At the GGA-PBE level, a neutral Ga vacancy defect in a sheet of GaTe (36 atoms/cell) shows a distance between the outermost atomic planes of 5.242 angstrom, an average displacement of first-nearest-neighbor atoms away from the defect site of -0.655 angstrom and a maximum atomic displacement in the host lattice of 1.678 angstrom.
At the GGA-PBEsol level, CoNiB [Ima2] shows an E_f of -0.30 eV/atom.
According to GGA-PBEsol, YLuSi₂O₇ [No. 5] has a ρ of 5.130 g/cm3, a mean nearest-neighbour distance of 1.740 angstrom, a cell length a of 6.798 angstrom, a lattice constant b of 8.884 angstrom, a cell length c of 4.732 angstrom and a lattice angle β of the conventional cell of 101.9 degrees.
At the GGA-PBEsol level, Bi₂O₂Se(101) [No. 139] (3.7 Å thick) (remark: doubtful: it includes the strain energy of another functional's geometry) shows a surface energy of 0.61 J m-2.
At the LDA level, Sb replacing Te (next to 3 Mo) in WMoSe₂Te₂ [No. 156] (substituted fraction x = 1/8) shows a calculated widest gap in the density of states around E_F of 0.304 eV and a calculated HOMO-LUMO gap of 0.000 eV.
At the PET-OMat-S (machine-learned potential) level, a neutral Ge vacancy defect in a sheet of GeBi₂Te₄ (28-atom supercell, elemental reference states) shows an energy of formation of 1.14 eV.
According to GGA-PBEsol, a neutral O vacancy defect (site 2 of 4) in Hf₄Ti₂SiGeO₁₆ [No. 115] (24 atoms/cell) has a maximum atomic displacement in the host lattice of 0.146 angstrom.
According to PBE0@PBE, a sheet of AgNO2 [Imm2] (1 layer) has a calculated minimum direct band gap of 4.023 eV.